DFT results

Q: What does PBEsol give for CoAu2PdIn (space group P3m1)?
A: The ΔEf is 0.10 eV per atom.

Q: What does HSE06 give for AgAlPbS4 (space group C2)?
A: The ΔEf is -0.45 eV per atom.